When the second transition state in the aqueous cleavage of the Si-O bond of SiF3-OHf(OH)3 (a cluster model of a silicate of Hf) by HF with H3O⁺ (3 further explicit waters, etchant at 1 mol/L, its parts already together, associative path; at this point: 2 H transfers) is calculated with B3LYP-D4/C-PCM, the Si-O distance (bond to the leaving group) is 1.653 Å and the magnitude of the imaginary frequency is 547 cm-1.
We ran B3LYP-D4/C-PCM on the intermediate in the aqueous cleavage of the Si-O bond of Si(OSiH3)(CH3)2-OSiH3 (a cluster model of a low-k organosilicate) by F⁻ with NH4⁺ (3 further explicit waters, etchant at 1 mol/L, its parts already together, associative path; at this point: adduct) and found that its Si-O distance (bond to the leaving group) is 1.793 Å, its Si-F distance (new bond) is 1.923 Å and its angle between the new bond and the bond to the leaving group is 173 degrees.
When the first transition state in the aqueous cleavage of the Si-O bond of Si(CF3)(OH)2-OSiH3 (a cluster model of a low-k film or a silane's monolayer) by HF with H3O⁺ (3 further explicit waters, etchant at 1 mol/L, its parts already together, associative path; at this point: Si-F forms and H transfer) is calculated with B3LYP-D4/C-PCM, the Si-O distance (bond to the leaving group) is 1.612 Å, the magnitude of the imaginary frequency is 211 cm-1, the Si-F distance (forming bond) is 2.275 Å and the angle between the forming bond and the bond to the leaving group is 82 degrees.
When TS3 for Si–O bond cleavage in SiF3-OSi(OH)3 (SiO2 cluster model) by aqueous HF2⁻ (6 further explicit waters, etchant at 1 mol/L, associative path; at this point: H transfer) is calculated with B3LYP-D4/C-PCM, the Si-O distance (bond to the leaving group) is 1.865 Å and the magnitude of the imaginary frequency is 437 cm-1.
We ran B3LYP-D4/C-PCM on the intermediate in the aqueous cleavage of the Si-O bond of Si(CH3)3-OH (a cluster model of a low-k organosilicate) by OH⁻ (3 further explicit waters, etchant at 1 mol/L, associative path; at this point: adduct) and found that its Si-O distance (bond to the leaving group) is 1.951 Å.
When the second transition state in the aqueous cleavage of the Si-O bond of Si(OH)3-OSO2OH (a cluster model of SiO2 in sulfuric acid) by water (helped by NH3) (3 further explicit waters, etchant at 1 mol/L, associative path; at this point: Si-O breaks) is calculated with B3LYP-D4/C-PCM, the Si-O distance (bond to the leaving group) is 2.340 Å and the magnitude of the imaginary frequency is 155 cm-1.
We ran B3LYP-D4/C-PCM on the Si(OH)3-OSi(OSiH3)3 cluster model of SiO2 at the first transition state of silicon–oxygen bond scission by OH⁻ in water (3 further explicit waters, etchant at 1 mol/L, associative path; at this point: Si-O forms and H transfer) and found that its Si-O distance (bond to the leaving group) is 1.710 Å, its magnitude of the imaginary frequency is 343 cm-1, its Si-O distance (forming bond) is 2.133 Å and its angle between the forming bond and the bond to the leaving group is 177 degrees.
When TS3 (SiF3-OSi(OH)3 + H3PO4, Si–O cleavage path, SiO2 cluster model, aq.) (6 further explicit waters, etchant at 1 mol/L, associative path; at this point: H transfer) is calculated with B3LYP-D4/C-PCM, the Si-O distance (bond to the leaving group) is 1.794 Å and the magnitude of the imaginary frequency is 387 cm-1.
When the bimolecular gas-phase exchange Si(CH3)3(OCH3) + Al(CH3)3 → Si(CH3)4 + Al(CH3O)(CH3)2 is calculated with ωB97X-D3(BJ), the Si-O distance (reacting bond in the first reactant) is 1.66 Å, the Si-O Mayer bond order (reacting bond in the first reactant) is 1.12, the Hirshfeld charge on the Si in the first reactant is 0.43 e, the Al-C distance (reacting bond in the second reactant) is 1.96 Å, the Al-C Mayer bond order (reacting bond in the second reactant) is 1.05 and the Hirshfeld charge on the Al in the second reactant is 0.59 e.
We ran B3LYP-D4/C-PCM on the third transition state in the aqueous cleavage of the Si-O bond of Si(C6H5)(OH)2-OSiH3 (a cluster model of a low-k film or a silane's monolayer) by HF with H3O⁺ (3 further explicit waters, etchant at 1 mol/L, its parts already together, associative path; at this point: H transfer) and found that its Si-O distance (bond to the leaving group) is 1.968 Å and its magnitude of the imaginary frequency is 430 cm-1.
When the third transition state in the aqueous cleavage of the Si-O bond of Si(OSiH3)3-OH (a cluster model of SiO2) by water (helped by H2PO4⁻) (3 further explicit waters, etchant at 1 mol/L, associative path; at this point: H transfer) is calculated with B3LYP-D4/C-PCM, the Si-O distance (bond to the leaving group) is 1.786 Å and the magnitude of the imaginary frequency is 390 cm-1.
When the second transition state in the aqueous cleavage of the Si-O bond of SiF3-OGa(OH)2(H2O) (a cluster model of a silicate of Ga) by HF with H3O⁺ (3 further explicit waters, etchant at 1 mol/L, its parts already together, associative path; at this point: 2 H transfers) is calculated with B3LYP-D4/C-PCM, the Si-O distance (bond to the leaving group) is 1.646 Å and the magnitude of the imaginary frequency is 497 cm-1.
We ran B3LYP-D4/C-PCM on the fourth transition state in the aqueous cleavage of the Si-O bond of SiF3-OSi(OH)3 (a cluster model of SiO2) by acid hydrolysis with H3O⁺ (2 further explicit waters, etchant at 1 mol/L, associative path; at this point: H transfer) and found that its Si-O distance (bond to the leaving group) is 1.973 Å and its magnitude of the imaginary frequency is 346 cm-1.
When the second transition state in the aqueous cleavage of the Si-O bond of Si(OH)F2-OH by HF with HCl (3 further explicit waters, etchant at 1 mol/L, its parts already together, associative path; at this point: H transfer) is calculated with B3LYP-D4/C-PCM, the Si-O distance (bond to the leaving group) is 1.740 Å and the magnitude of the imaginary frequency is 269 cm-1.
When the third intermediate in the aqueous cleavage of the Si-O bond of Si(OH)2F-OH by acid hydrolysis with H3O⁺ (3 further explicit waters, etchant at 1 mol/L, associative path; at this point: adduct) is calculated with B3LYP-D4/C-PCM, the Si-O distance (bond to the leaving group) is 1.898 Å.
We ran B3LYP-D4/C-PCM on the first intermediate in the aqueous cleavage of the Si-O bond of SiF3-OGa(OH)2(H2O) (a cluster model of a silicate of Ga) by acid hydrolysis with H3O⁺ (3 further explicit waters, etchant at 1 mol/L, associative path; at this point: adduct) and found that its Si-O distance (bond to the leaving group) is 1.595 Å.